DFT results

- Hf2N6YZr3(100) slab [C2/m], t_film = 6.9 Å: SevenNet-l3i5 (machine-learned potential) E_surf 1.41 J/m^2
- Au5ScY4(110) slab [P4/mmm], t_film = 7.4 Å: DFT-PBEsol E_surf 1.15 J/m^2
- Ga3Nb4Ta(101) slab [I4/mcm], t_film = 9.1 Å: DFT-r2SCAN E_surf 2.26 J/m^2
- AsBaCu(110) slab [I41md], t_film = 4.7 Å: DFT-PBEsol E_surf 0.65 J/m^2
- V2TiMoO8 [Immm], (010) surface, 9.8 Å film: CHGNet 0.3.0 (machine-learned potential) E_surf 0.48 J/m^2
- Nb2Pt(101) slab [I4/mcm], t_film = 12.0 Å: DFT-r2SCAN E_surf 2.49 J/m^2
- MgRu2V(110) slab [P4/mmm], t_film = 8.4 Å: HISS (remark: doubtful: it includes the strain energy of another functional's geometry) E_surf 2.66 J/m^2
- ordered Ba1.5Ca0.5Mg(110) slab [P4/mmm], t_film = 9.0 Å: HISS+SOC (remark: doubtful: it includes the strain energy of another functional's geometry) E_surf 0.40 J/m^2
- AlGa3La(100) slab [I4mm], t_film = 11.2 Å: rMS-RPBEl (remark: doubtful: it includes the strain energy of another functional's geometry) E_surf 0.65 J/m^2
- Ag3Au2Pd2(110) slab [C2/m], t_film = 3.7 Å: PET-MAD-S 1.6 (machine-learned potential) E_surf 1.36 J/m^2
- Ni2Pu2Sn(100) slab [P4/mbm], t_film = 7.0 Å: DFT-HSE06 (remark: not the ground state; doubtful: it includes the strain energy of another functional's geometry) E_surf 1.18 J/m^2
- Cu2HgSSe3Si(010) slab [Cm], t_film = 4.0 Å: DFT-HSE06 E_surf 0.32 J/m^2
- GaN2PZr4(11-20) slab [P-6m2], t_film = 8.3 Å: DFT-r2SCAN E_surf 1.88 J/m^2
- GeIn4S3(100) slab [I4/mmm], t_film = 8.4 Å: PET-MAD-S 1.6 (machine-learned potential) E_surf 0.35 J/m^2
- half-Heusler BiGdPd(110) slab, t_film = 11.8 Å: PBEsol+U (remark: doubtful: it includes the strain energy of another functional's geometry) E_surf 1.16 J/m^2
- A15 Mo(001) slab, t_film = 3.1 Å: DFT (LDA) (remark: doubtful: it includes the strain energy of another functional's geometry) E_surf 3.28 J/m^2 [measured: Mo (Im-3m): mean surface energy 1.96 J/m² (solid-vapor, at the melting point)]